Simulation summary

AlCo₂Zr₂ in P4/mbm by GGA-PBEsol → D(E) averaged from about 0.4 eV below to about 0.4 eV above EF 0.967 states/eV per atom
TiRuSi in Pnma, neutral Ti-on-Si antisite, 24-atom cell by r²SCAN → average nearest-neighbor outward relaxation at the defect site 0.096 angstrom, largest atomic shift in the host crystal 0.229 angstrom
NiSc₄CaO₈ in R3m by RS-DDH → calculated max. energy gap near EF 5.299 eV, calculated highest occupied to lowest unoccupied eigenvalue gap 5.299 eV, largest atomic spin magnetic moment 1.727 μ_B
Al₈Ag₇Ni in Pm-3m by r²SCAN → cell volume per atom 16 Å³ per atom
CoZr₂Ge in Pmc2₁ by GGA-PBEsol → D(E) averaged from about 0.4 eV below to about 0.4 eV above EF 0.875 states/eV per atom
Sb₈Te₃ in C2/m by r2SCAN+rVV10 → cell volume per atom 32 Å³ per atom
Mg2AuSn in P4/mmm, (110) surface, 9.2 Å film by r2SCAN+rVV10 (remark: doubtful) → D(E) averaged from about 0.2 eV below to about 0.2 eV above EF 0.376 states/eV per atom
SrFeO6I in P312 by r2SCAN+rVV10 (remark: not the ground state) → largest atomic spin magnetic moment 4.053 μ_B